Computed values

Calculations on BiCa5O5 (space group P4/mmm, #123) with rev-vdW-DF2 yield a volume per atom of 15.8 Å3/atom.

With G₀W₀@r2SCAN, we obtain for BeLi2Si4C8 (space group Imm2, #44) a smallest direct energy gap from single-shot GW with r²SCAN orbitals and eigenvalues of 3.56 eV and an energy difference between the lowest direct and fundamental quasiparticle gaps (G₀W₀, r²SCAN starting point) of 0.36 eV.

With DFT (r2SCAN), we obtain for W3Ta2Si10(510) (space group C2/m, #12) an E_surf of 2.36 J m⁻².

With DFT (r2SCAN), we obtain for double perovskite InSr2SbO6(111) an E_surf of 1.37 J m⁻².

Calculations on Sc3LiSe4 (space group R-3m, #166) with DFT (r2SCAN) yield a volume per atom of 20.5 Å3/atom.

With Boltzmann equation in PET-MAD, on a structure that the potential relaxed and DFT didn't, we obtain for GaCuNi4Ti5Ge4 (space group I-4, #82) (temperature: 300) a mean LTC at 300 K (phonon Boltzmann equation, machine-learned force field) of 14.70 W/mK, a κL along the highest-κL direction (BTE, MLIP, 300 K) of 15.31 W/mK, a lowest principal lattice thermal conductivity (LTC) at 300 K from a phonon BTE calculation with a machine learning potential (MLP) of 14.39 W/mK, a ratio of maximum to minimum directional lattice thermal conductivity at 300 K from the Boltzmann transport equation with a machine learning interatomic potential of 1.06, a direction-averaged LTC in the isotopically pure limit at 300 K (MLP-based phonon BTE) of 15.45 W/mK and an average fractional linewidth Γ/ω at T = 300 K from the phonon BTE with an ML potential of 0.52 %.

Calculations on InLu3O6 (space group Ia-3, #206) with DFT (r2SCAN) yield a shear modulus of 67 GPa and an elastic modulus of 178 GPa.

Calculations on Mg3Y3N5(0001) (space group P6_3/mmc, #194) with DFT (r2SCAN) yield an E_surf of 2.03 J m⁻².

With r2SCAN+rVV10, we obtain for B2P2H10 (space group P1) a volume per atom of 10.0 Å3/atom.

With DFT (r2SCAN), we obtain for CuBaOSe (space group Cmme, #67) a volume per atom of 21.9 Å3/atom.

Calculations on NbKN2(100) (space group I-42d, #122) with DFT (r2SCAN) yield an E_surf of 1.53 J m⁻².

With Boltzmann equation in the hybrid HSE06, with O's mass set to 4, we obtain for rutile SnO2 (space group P42/mnm) (temperature: 300, mass of: O, mass: 4.0) an average κL at 300 K (HSE06 BTE, one element's mass modified) of 89.36 W/mK, a lattice thermal conductivity along the most conductive direction at 300 K from the Boltzmann transport equation (HSE06, atomic mass of one element changed) of 111.37 W/mK, a HSE06 Boltzmann-transport lattice thermal conductivity κl along the poorest-conducting direction at 300 K after mass substitution on one element of 78.36 W/mK, a κph along the most conductive direction divided by κph along the least conductive at 300 K (Peierls–Boltzmann equation, HSE06, one element's mass artificially changed) of 1.42, an isotopically pure κ_lat at 300 K (orientational average, phonon BTE, HSE06, mass substitution on one element) of 104.80 W/mK and an average phonon linewidth-to-frequency ratio at 300 K from the HSE06 Boltzmann transport equation with the mass of one element altered of 0.42 %.